First-principles data

diamond (carbon), Zr on a lattice site, charge -1, spin 1/2, about D2d symmetry, nucleus: C with 4 C at 1.51 to 1.54 Å, 5.07 Å from the atom with the most spin, mean of 8 alike by DFT-HSE06 => smallest-magnitude principal value of the ¹³C hyperfine tensor 3.38 MHz, middle principal component of the carbon-13 HFC tensor (ordered by magnitude) 3.46 MHz, largest-magnitude principal component of the carbon-13 HFC tensor 3.57 MHz, core-polarization correction to the ¹³C Fermi-contact hyperfine coupling 0.16 MHz